Task: estimate the r2SCAN-L result for a chlorine-on-selenium substitution (ClSe) in orthorhombic Ag2HgGeS2Se2 [Fmm2, No. 42] (1 in 8) (remark: doubtful: it includes the strain energy of another functional's geometry).
Answer: energy of substitution -0.17 eV

Task: estimate the r2SCAN+SOC result for monoclinic Pd3Au4Cu [C2/m, No. 12].
Answer: mean density of states in a window of roughly ±0.2 eV centred on E_F 0.370 states/eV per atom

Task: estimate the PBEsol result for a (110)-oriented surface of tetragonal Co2PtPd [P4/mmm, No. 123] (9.3 Å film).
Answer: mean density of states in a window of roughly ±0.2 eV centred on E_F 1.430 states/eV per atom, spin polarization near the Fermi level -75.42 % and largest atomic spin magnetic moment 2.077 μ_B

Task: estimate the PET-OMat-S (machine-learned potential) result for a neutral Mn-on-Au antisite (site 3 of 5) in MnAu12Ag3 [P4/mmm] (32-atom cell, from the pure elements).
Answer: energy of formation 0.04 eV

Q: What does LDA give for a (10-10)-oriented surface of trigonal MgCd2Se3 [P-3m1, No. 164] (6.8 Å film)?
A: The CBM depth below vacuum is 4.12 eV.

Q: What does HSE06 give for a neutral missing lanthanum atom (VLa) in tetragonal La2Zn4GaAl3 [P-4m2, No. 115] (30-atom cell, from the pure elements) (remark: doubtful: it includes the strain energy of another functional's geometry)?
A: The energy of formation is 4.77 eV.

Q: What does HSE06 give for a (110)-oriented surface of monoclinic TaNb6Ru7 [C2/m, No. 12] (8.5 Å film)?
A: The calculated E_gap is 0.00 eV.

Task: estimate the r2SCAN result for a (100)-oriented surface of tetragonal Ag2Sn [I4/mmm, No. 139] (7.3 Å film).
Answer: mean density of states in a window of roughly ±0.2 eV centred on E_F 0.384 states/eV per atom

Task: estimate the PBEsol result for a lithium-on-copper substitution (LiCu) (next to 6 Co, 2 Cu and 4 Pt) in orthorhombic Co3Pt2Cu3 [Pmmm, No. 47] (1 in 12).
Answer: mean density of states in a window of roughly ±0.4 eV centred on E_F 1.110 states/eV per atom, spin polarization near the Fermi level -67.68 %, net spin magnetisation per cell 24.31 μ_B and largest atomic spin magnetic moment 1.847 μ_B

Task: estimate the optB88-vdW result for Ni3Ti-type TiPd3.
Answer: mean density of states in a window of roughly ±0.4 eV centred on E_F 0.546 states/eV per atom

Q: What does PBEsol give for tetragonal Ni4Mn3Fe [I4/mmm, No. 139]?
A: The net magnetic moment μ is 1.99 Bohr magnetons per atom.

Q: What does HSE06 give for a neutral missing carbon atom (VC) (site 4 of 8) in trigonal Ta4MoSi3C8 [P3m1, No. 156] (48-atom cell, from the pure elements) (remark: doubtful: it includes the strain energy of another functional's geometry)?
A: The energy of formation is 0.92 eV.